Computed values

Task: estimate the DFT (LDA) result for orthorhombic PdCrO4 [Cmmm] (spins up-up-down).
Answer: mean density of states in a window of roughly ±0.4 eV centred on EF 0.477 states/eV per atom, DOS spin polarization near EF 9.49 % and maximum site-projected spin moment 1.140 Bohr magnetons